Simulation summary

Within PET-MAD-S 1.6 (machine-learned potential), Y4P2TeSe [C2/m] is found to have a bulk modulus of 66 GPa.
Within HSE06, the (100) surface of Ba5SSe4 [Immm] (4.6 Å film) is found to have a surface energy of 0.46 J/m2.
the (100) CoIn5 surface [I4/mcm, No. 140] (d_slab = 3.5 Å) was studied in WC (remark: doubtful: the smearing may have much effect on the result), where its net moment equals 0.03 μB/atom.
the (11-20) Ca2SnTe3 surface [P-3m1, No. 164] (d_slab = 11.1 Å) was studied in TASK, where its ionization energy equals 4.02 eV.
Mg2Cd5HgTe8 [Cm] was studied in optB88-vdW (remark: doubtful: it includes the strain energy of another functional's geometry), where its energy of formation equals -0.49 eV/atom.
Within SCAN+rVV10, Zr3TaSi2 [Fmm2, No. 42] is found to have a density of states within about 0.4 eV of the Fermi level of 0.439 states/eV per atom.
Within PBEsol, Zr2ScIr6Co3 [C2/m, No. 12] is found to have a density of states within about 0.4 eV of the Fermi level of 1.082 states/eV per atom, a spin polarisation near the Fermi level of -9.14 %, a shear modulus (Hill average) of 126.9 GPa, a Young's modulus (Hill average) of 326.4 GPa, a highest zone-centre vibration of the computed cell of 293.2 cm⁻¹ and a largest spin moment on one atom of 0.280 μB.
Within LDA+SOC, Mg14YSc [P4/mmm] is found to have a density of states within about 0.4 eV of the Fermi level of 0.530 states/eV per atom.
Within HSE06, a thin film exposing the (010) face of FrNa2Bi (film thickness ~8 Å, plane indexed on the ordered lattice) is found to have a calculated smallest direct gap of 0.586 eV.
TiWNi2Si2 [P2_1/m, No. 11] was studied in optB86b-vdW, where its calculated band gap equals 0.00 eV.
The (100) surface of WTaAs3 [C2/m] (11.0 Å film) was studied in r2SCAN, where its work function equals 4.95 eV.
Zr at the Ru position in RuAl2 [I4/mmm, No. 139] (1 in every 9 substituted) was studied in PBEsol (remark: doubtful: the moment doesn't fit the electron count, so bands are partly filled on this k-mesh), where its net spin moment of the cell equals 0.737 μB and its largest spin moment on one atom equals 0.241 μB.
Within AM05, Zn5CdSnO8 [Immm, No. 71] is found to have an energy of formation of -1.35 eV/atom.
A two-dimensional crystal of HgTlF6 [P-1, No. 2] (N = 2 layers) was studied in r²SCAN+D3(BJ) (remark: doubtful: the average over energy may be far from the value at the Fermi level itself, and can even change the other way), where its density of states within about 0.2 eV of the Fermi level equals 0.574 states/eV per atom.
the (10-10) Y3CuGa2Al3 surface [P-62m, No. 189] (d_slab = 17.9 Å) was studied in HSE06 (remark: doubtful: it includes the strain energy of another functional's geometry), where its surface energy equals 1.34 J/m2.
Within HSE06, the (100) FrK2NbO4 surface [I-42m, No. 121] (d_slab = 13.0 Å) is found to have an ionization energy of 6.28 eV.
Within HSE06, the (110) surface of MgAu2Sn [Fm-3m] (4.8 Å film) is found to have a calculated band gap of 0.00 eV.
the (11-20) CoAs2O6 surface [P-31m, No. 162] (d_slab = 7.2 Å) was studied in HSE06 (remark: not the ground state), where its net moment equals 0.33 μB/atom.
Within r²SCAN+D3(BJ), Y3Pd2Al7 [R-3m, No. 166] is found to have an energy of formation of -0.76 eV/atom.
Within PBEsol+SOC, Fe at the Zn position (site 1 of 3) in CdZn5Se6 [C222, No. 21] (1 in every 10 substituted) is found to have a net spin moment of the cell of 3.996 μB, a largest spin moment on one atom of 3.253 μB and a largest orbital moment on one atom, in size of 0.137 μB.
the (110) Pb2CdSeTe2 surface [C2/m, No. 12] (d_slab = 12.5 Å) was studied in LDA (remark: doubtful: it includes the strain energy of another functional's geometry), where its surface energy equals 0.31 J/m2.
Within vdW-DF2, the (11-20) hexagonal perovskite BaNiO3 surface (d_slab = 5.6 Å) is found to have a calculated smallest direct gap of 1.280 eV.
A thin film exposing the (001) face of Sr2PdIn2 (ca. 11 Å thick, in the ordered crystal's own setting, outermost In sites occupied by Sn) was studied in r2SCAN, where its work function equals 3.15 eV.
A neutral W self-interstitial in HfW2C2 [R-3m, No. 166] (pure-element reservoirs, 35-atom supercell) was studied in MS2 (remark: doubtful: it includes the strain energy of another functional's geometry), where its defect formation energy equals 5.89 eV.